We ran HSE06-D3(BJ)//r2SCAN+rVV10 on a full inhibitor layer of phenol (bound by phenol → C6H5O* + H*, opening a bond of the surface) on a-Si3N4 surface bearing 4.3 NH2 groups and 4.3 NH groups per nm² (1.16 nm² slab cell, inhibitor loading 1.7 molecules/nm²) (remark: r2SCAN+rVV10 missed its lab check on layers' densities and losses; one patch of a glass that a learned potential made; sensitive to the site; the slab has a lower form) and found that its mean reaction energy per molecule is -1.85 eV and its reaction energy of putting back the most weakly held molecule is -1.81 eV.
When a full inhibitor layer of butyltrihydroxysilane (bound by Si(nBu)(OH)3 + OH* → SiC4H11O3* + H2O) on amorphous HfO2 with 6.7 OH/nm² (1.19 nm² slab cell, inhibitor loading 4.2 molecules/nm²) is calculated with ωB97M-V//r2SCAN+rVV10 (remark: r2SCAN+rVV10 missed its lab check on layers' densities and losses; one patch of a glass that a learned potential made; sensitive to the site; some protons have moved), the mean reaction energy per molecule is -1.11 eV and the reaction energy of putting back the most weakly held molecule is -0.66 eV.
When a full inhibitor layer of methoxytrimethylsilane (bound by SiMe3(OMe) → SiC4H11O* + ½ H2) on bare (110) face of tungsten (1.48 nm² slab cell, inhibitor loading 2.7 molecules/nm²) is calculated with RPBE//r2SCAN+rVV10 (remark: r2SCAN+rVV10 missed its lab check on layers' densities and losses; a molecule has in effect broken), the mean reaction energy per molecule is 0.72 eV and the reaction energy of putting back the most weakly held molecule is 1.03 eV.
We ran optB88-vdW//r2SCAN+rVV10 on a full inhibitor layer of bis(dimethylamino)dimethylsilane (bound by SiMe2(NMe2)2 → SiC6H17N2* + ½ H2) on bare (0001) face of ruthenium (1.57 nm² slab cell, inhibitor loading 1.9 molecules/nm²) (remark: r2SCAN+rVV10 missed its lab check on layers' densities and losses) and found that its mean reaction energy per molecule is -1.17 eV and its reaction energy of putting back the most weakly held molecule is -0.69 eV.
We ran r2SCAN+rVV10 on a full inhibitor layer of butylphosphonic acid (bound by BuPO3H2 + OH* → PC4H10O3* + H2O) on amorphous WO3 with 4.1 OH per nm² (a model of tungsten's native oxide) (1.46 nm² cell, 1.4 molecules per nm²) (remark: this method missed its lab check on layers' densities and losses; one more molecule would fit; one patch of a glass that a learned potential made) and found that its mean reaction energy per molecule is -1.14 eV and its reaction energy of putting back the most weakly held molecule is -1.08 eV.
When a full inhibitor layer of butanethiol (bound by BuSH + OH* → C4H9S* + H2O) on amorphous InGaZnO4 with 6.9 OH/nm² (1.16 nm² slab cell, inhibitor loading 5.2 molecules/nm²) is calculated with r2SCAN+rVV10 (remark: this method missed its lab check on layers' densities and losses; one patch of a glass that a learned potential made; the slab has a lower form), the mean reaction energy per molecule is -0.46 eV and the reaction energy of putting back the most weakly held molecule is -0.11 eV.
We ran HSE06-D3(BJ)//r2SCAN+rVV10 on a full inhibitor layer of butylphosphonic acid (bound by BuPO3H2 + OH* → PC4H10O3* + H2O) on amorphous TiO2 with 4.1 OH per nm² (1.46 nm² cell, 3.4 molecules per nm²) (remark: r2SCAN+rVV10 missed its lab check on layers' densities and losses; one patch of a glass that a learned potential made) and found that its mean reaction energy per molecule is -1.42 eV and its reaction energy of putting back the most weakly held molecule is -1.06 eV.
When a full inhibitor layer of FC6H4NH2 (bound by FC6H4NH2 → C6H5NF* + ½ H2) on bare Cu(111) (1.48 nm² cell, 5.4 molecules per nm²) is calculated with r2SCAN+rVV10 (remark: this method missed its lab check on layers' densities and losses; the full layer is unfavourable at 200 °C and 100 Pa), the mean reaction energy per molecule is -0.36 eV and the reaction energy of putting back the most weakly held molecule is -0.19 eV.
We ran r2SCAN+rVV10 on a full inhibitor layer of butanethiol (bound by BuSH → C4H9S* + ½ H2) on Mo(110), with half a layer of O in threefold hollows (2×1) (1.82 nm² cell, 5.0 molecules per nm²) (remark: this method missed its lab check on layers' densities and losses) and found that its mean reaction energy per molecule is -1.79 eV and its reaction energy of putting back the most weakly held molecule is -1.50 eV.
When a full inhibitor layer of chlorotrimethylsilane (bound by SiMe3Cl → SiC3H9* + Cl*) on clean (100) surface of TiN (1.78 nm² slab cell, inhibitor loading 2.2 molecules/nm²) is calculated with r2SCAN+rVV10 (remark: this method missed its lab check on layers' densities and losses; its electronic state is in doubt), the mean reaction energy per molecule is -0.80 eV and the reaction energy of putting back the most weakly held molecule is -0.59 eV.
When a full inhibitor layer of (diethylamino)trimethylsilane (bound by SiMe3(NEt2) + H* → SiC3H9* + C4H11N) on amorphous Al2O3 with 7.2 OH per nm² (1.11 nm² cell, 2.7 molecules per nm²) is calculated with optB88-vdW//r2SCAN+rVV10 (remark: r2SCAN+rVV10 missed its lab check on layers' densities and losses; one patch of a glass that a learned potential made; the slab has a lower form; this layer may not form), the mean reaction energy per molecule is -1.16 eV and the reaction energy of putting back the most weakly held molecule is -1.10 eV.
When a full inhibitor layer of aniline (bound by aniline + Cl* → C6H6N* + HCl) on Cl-covered α-cristobalite SiO2(101) (Cl coverage 4.9 nm⁻²) (1.63 nm² slab cell, inhibitor loading 4.9 molecules/nm²) is calculated with r2SCAN+rVV10 (remark: this method missed its lab check on layers' densities and losses; this layer may not form), the mean reaction energy per molecule is -0.03 eV and the reaction energy of putting back the most weakly held molecule is -0.12 eV.
When a full inhibitor layer of acetic acid (bound by AcOH + OH* → C2H3O2* + H2O) on OH-covered Cu2O(100) (5.6 bridging OH per nm²), a model for native Cu oxide (1.43 nm² slab cell, inhibitor loading 5.6 molecules/nm²) is calculated with optB88-vdW//r2SCAN+rVV10 (remark: r2SCAN+rVV10 missed its lab check on layers' densities and losses), the mean reaction energy per molecule is -0.26 eV and the reaction energy of putting back the most weakly held molecule is -0.14 eV.
When a full inhibitor layer of aniline (bound by aniline + OH* → C6H6N* + H2O) on hydroxylated monoclinic ZrO2 (-111) surface with a bridging OH density of 4.5 nm⁻² (1.33 nm² slab cell, inhibitor loading 2.3 molecules/nm²) is calculated with ωB97M-V//r2SCAN+rVV10 (remark: r2SCAN+rVV10 missed its lab check on layers' densities and losses), the mean reaction energy per molecule is -0.07 eV and the reaction energy of putting back the most weakly held molecule is -0.13 eV.
We ran ωB97M-V//r2SCAN+rVV10 on a full inhibitor layer of aniline (bound by aniline → C6H6N* + H*, opening a bond of the surface) on Si(100)-(2×1):H with one H per dimer atom (1.18 nm² slab cell, inhibitor loading 3.4 molecules/nm²) (remark: r2SCAN+rVV10 missed its lab check on layers' densities and losses; this layer may not form) and found that its mean reaction energy per molecule is -0.83 eV and its reaction energy of putting back the most weakly held molecule is -0.74 eV.